Formula	Space group	Case	Functional	Ionization potential (IP) [eV]
Sr2NiWO6	I4/m	(100) surface	r2SCAN+U	6.02
elpasolite K2NaInF6	-	(100) surface plane	r2SCAN	7.36
LuAsO4	I41/a	(001) surface	r2SCAN	7.82
AgGa(SeO4)2	C2/m, monoclinic	(001) surface plane	r2SCAN	6.23
In3SbSe6	P-1, triclinic	(001) surface plane	r2SCAN+rVV10	5.54
Li2CeP2	P-3m1, trigonal	(0001) surface plane	r2SCAN+rVV10	3.85
RhSbS	P2_13, cubic	(100) surface plane	r2SCAN+rVV10	5.08
TlAlF4	P4/mmm	(001) surface	r2SCAN+rVV10	6.32